DFT (LDA) predicts that MgCd3SeTe3 (space group P3m1) (-2.4% biaxial strain in the (0001) plane) has an energy relative to the unstrained structure of 10.14 meV per atom and an average in-plane stress (tensile positive) of -1.912 GPa.
DFT-PBEsol gives Mn2Co2Al7 (space group C2/m) (+2% biaxial strain in the (001) plane) an energy relative to the unstrained structure of 8.852 meV per atom and an average in-plane stress (tensile positive) of 5.197 GPa.
PET-OMat-S (machine-learned potential) gives Fe10CoPd (space group C2/m) (-1% uniaxial strain along [010]) an energy relative to the unstrained structure of 0.507 meV per atom and a σ (uniaxial, tension positive) of -1.320 GPa.
PET-OMAD-S (machine-learned potential) gives MoCr4Al (space group F-43m) (-0.75% axial strain in the [110] direction) an energy relative to the unstrained structure of 0.569 meV per atom and a σ (uniaxial, tension positive) of -1.892 GPa.
SevenNet-0+D3(BJ) (machine-learned potential) gives alpha-HgS (+1.5% isotropic strain within the (11-20) plane) an energy relative to the unstrained structure of 1.712 meV per atom and an average in-plane stress (tensile positive) of 0.760 GPa.
DFT (r2SCAN) gives FeCu12In3 (space group P4/mmm) (+3% axial strain in the [100] direction) (remark: doubtful) an energy relative to the unstrained structure of 1.373 meV per atom.
PET-OMAD-S (machine-learned potential) gives Mg2BeZn2Te5 (space group I-4m2) (-2.4% axial strain in the [110] direction) an energy relative to the unstrained structure of 1.699 meV per atom and a σ (uniaxial, tension positive) of -0.778 GPa.
HSE03 gives NbP2 (space group C2/m) (+2% isotropic strain within the (001) plane) an energy relative to the unstrained structure of 13.90 meV per atom and an average in-plane stress (tensile positive) of 6.057 GPa.
MACE-MPA-0 (machine-learned potential) predicts that Hf11Ru (space group Immm) (-1.2% isotropic strain within the (010) plane) has an energy relative to the unstrained structure of 1.953 meV per atom and an average in-plane stress (tensile positive) of -1.190 GPa.
DFT-PBEsol gives MgSc2GeN4 (space group I-42m) (-1.5% uniaxial strain along [100]) an energy relative to the unstrained structure of 0.732 meV per atom and a σ (uniaxial, tension positive) of -1.108 GPa.
SevenNet-0 (machine-learned potential) gives a sheet of PbFI (+2% uniaxial strain in its plane, at right angles to a shortest lattice vector) an energy relative to the unstrained structure of 1.292 meV per atom and a uniaxial membrane stress (negative in compression) of 0.667 N/m.
PET-OMat-S (machine-learned potential) gives half-Heusler MgCuSb (space group F-43m) (+3% biaxial strain in the (001) plane, other dimensions held) an energy relative to the unstrained structure of 16.15 meV per atom and an average in-plane stress (tensile positive) of 3.968 GPa.
BEEF-vdW gives RhNiAgIn3 (space group Amm2) (+1% biaxial strain in the (001) plane) (remark: doubtful) an energy relative to the unstrained structure of 1.573 meV per atom.
MACE-MPA-0 (machine-learned potential) predicts that InS (space group Pnnm) (+1.12% shear strain between [010] and [100]) has an energy relative to the unstrained structure of 0.207 meV per atom and a τ_shear of 0.240 GPa.
DFT-PBEsol predicts that pyrite-type PbO2 (+3% axial strain in the [111] direction) has an energy relative to the unstrained structure of 6.243 meV per atom and a σ (uniaxial, tension positive) of 5.338 GPa.
SevenNet-0 (machine-learned potential) gives La5As4Bi (space group I4/mmm) (-1% axial strain in the [110] direction) an energy relative to the unstrained structure of 1.138 meV per atom and a σ (uniaxial, tension positive) of -1.190 GPa.